We ran HSE06 on a (110) slab of HgTe (mercury telluride) (space group F-43m, cubic) (d_slab = 7.0 Å) and found that its ionization energy is 5.41 eV. As measured, HgTe (F-43m) has an ionisation energy of 5.5 eV (photoelectric threshold). We ran PBEsol on the (11-20) surface of Cu2AsBr (space group P3m1) (5.3 Å film) and found that its surface formation energy is 0.07 J/m2. When a neutral iron vacancy defect in PdFeSi4 (space group R-3m, rhombohedral) (supercell size: 24 atoms) is calculated with LDA (VWN), the density of states within about 0.4 eV of the Fermi energy is 0.377 states/eV per atom. When Al2ScYO6 (space group R32, rhombohedral) is calculated with MACE-MPA-0 (machine-learned potential), the volume per atom is 10.0 Å³/atom. When Sc2TiSiO7 (space group Cm) is calculated with PBEsol, the elastic Debye temperature θ_D is 595.4 K. We ran PBE on a (010) slab of CoLiF4 (space group P21/c, monoclinic) (d_slab = 9.6 Å) (remark: not the ground state) and found that its ionization energy is 7.83 eV. When a (110) slab of L21 Co2FeGe (d_slab = 6.0 Å) is calculated with PBEsol, the work function Φ is 4.85 eV. When the (11-20) surface of B3As2Sb (space group P3m1) (7.0 Å film) is calculated with PBEsol, the surface formation energy is 1.40 J/m2.